At the DFT-r2SCAN level, TiPt5P (P4/mmm) shows a heat of formation of -0.7 eV/atom.